First-principles data

DFT (r2SCAN) predicts that Ce₃SnS₈ (#221) has a D_calc of 4.723 g cm⁻³, a nearest-neighbor distance averaged over all atoms of 2.832 Å, an a of 6.540 Å, a mean nearest-neighbour (NN) distance of cerium for a coordination number of 8 of 2.831 Å and a mean nearest-neighbour (NN) distance of tin for a coordination number of 8 of 2.833 Å.
DFT (r2SCAN) predicts that RuBiPb (#43) has a D_calc of 11.73 g cm⁻³, a nearest-neighbor distance averaged over all atoms of 2.709 Å, an a of 13.04 Å, a lattice parameter b of 13.47 Å, a lattice parameter c of 6.666 Å and a mean nearest-neighbour (NN) distance of bismuth for a coordination number of 6 of 3.028 Å.